Simulation summary

formula, system, method, Wiberg bond order from Zr to the ligand's alcohol O, lowest zirconium–carboxyl oxygen Wiberg bond order, largest zirconium–carboxyl oxygen Wiberg bond order, Zr–OH Wiberg bond index, smallest Zr–O(water) Wiberg bond index (WBI), WBI_max(Zr–OH₂)
[Zr(C₄H₃O₆)(OH)(H₂O)₃] in aqueous solution, "pentagonal bipyramidal, singlet, ligand bound by 1 alcohol O and 2 carboxyl O, protonated at alcohol O; ligand, in any protonation state: L-tartrate", ωB97M-V/SMD//B3LYP-D4 with no outer waters, 0.73, 0.42, 0.49, 1.01, 0.30, 0.33